- RbSmS4 (P4/nbm): r²SCAN+rVV10 nearest neighbours (S–S) 2.10 Å, nearest neighbours (Sm–S) 2.90 Å, nearest neighbours (Rb–S) 3.41 Å
- KAg<sub>2</sub>Sb<sub>2</sub> (C2/m, monoclinic): r²SCAN+rVV10 formation energy -0.24 eV/atom
- NaAu(SO4)2 (P21/c): r²SCAN bulk over shear modulus 1.90, longitudinal sound speed 3.31 km/s, transverse sound speed 1.84 km/s, mean sound speed 2.05 km/s, Debye temperature 255 K, minimum lattice thermal conductivity 0.68 W/(m K)
- CsAsS (C2/m, monoclinic): r²SCAN+rVV10 mean electron effective mass 0.36 m_e